Simulation summary

We ran DFT-PBEsol on Cu3TaS2Te2 (Cmm2, no. 35) and found that its CBM effective mass is 0.96 mₑ.
When Ga3Al2AsSb4 (Imm2) is calculated with optB88-vdW (remark: doubtful: the gap is so narrow that the bands may be inverted), the CBM effective mass is 0.03 mₑ.
We ran SCAN on AgRhS2 (P3m1, no. 156) and found that its CBM effective mass is 0.32 mₑ.
When Ba4AsP11 (P1, no. 1) is calculated with DFT (r2SCAN), the CBM effective mass is 0.72 mₑ.
We ran DFT (r2SCAN) on gallium antimonate (P2_1/c, no. 14) and found that its CBM effective mass is 0.26 mₑ.
When InGa2AlSb4 (I-4) is calculated with r2SCAN+SOC, the CBM effective mass is 0.04 mₑ.
When BaGeTe2 (R-3m, no. 166) is calculated with WC, the CBM effective mass is 0.19 mₑ.
We ran hybrid DFT (HSE06) on VIrGe (F-43m) and found that its CBM effective mass is 0.45 mₑ.
We ran r2SCAN+D4 on Mg2BeHgZn2Te3S3 (P1, no. 1) and found that its CBM effective mass is 0.20 mₑ.
We ran rev-vdW-DF2 on LaLu3Se4F4 (Imm2) (remark: doubtful) and found that its CBM effective mass is 2.11 mₑ.
We ran DFT-PBEsol on CsRbK2Br4 (P2/m, no. 10) and found that its CBM effective mass is 0.37 mₑ.
When Al5P3As2 (R3m, no. 160) is calculated with DFT (LDA), the CBM effective mass is 0.32 mₑ.
When BeZn3O4 (P-4m2, no. 115) is calculated with TASK, the CBM effective mass is 0.32 mₑ.
When LiAgSc2Te4 (I-4) is calculated with M11-L, the CBM effective mass is 1.32 mₑ.
We ran DFT (r2SCAN) on CaFeOS (P2_1, no. 4) (remark: doubtful) and found that its CBM effective mass is 3.03 mₑ.
When MgZnY4O8 (F-43m, no. 216) is calculated with DFT (LDA), the CBM effective mass is 0.41 mₑ.
We ran hybrid DFT (HSE06) on GeZr2S3Se3 (P3m1, no. 156) and found that its CBM effective mass is 0.43 mₑ.
When Zn5NiO6 (C2/m, no. 12) is calculated with r2SCAN+rVV10, the CBM effective mass is 0.24 mₑ.
When gallium vanadate (Cmcm, no. 63) is calculated with WC, the CBM effective mass is 2.75 mₑ.
When MgLaNS (P4/mmm, no. 123) is calculated with DFT-PBEsol (remark: doubtful: the gap is so narrow that the bands may be inverted), the CBM effective mass is 0.27 mₑ.
We ran DFT-PBEsol on Ga2Al5As5Sb2 (R3m, no. 160) (remark: doubtful: the gap is so narrow that the bands may be inverted) and found that its CBM effective mass is 0.35 mₑ.
When Zr2CN4 (P-3m1) is calculated with DFT (r2SCAN), the CBM effective mass is 0.73 mₑ.
When In6Te3SeS2 (P1) is calculated with HSE06+D3(BJ), the CBM effective mass is 0.20 mₑ.
We ran DFT-PBEsol on In3Al2P4Sb (Imm2, no. 44) and found that its CBM effective mass is 0.11 mₑ.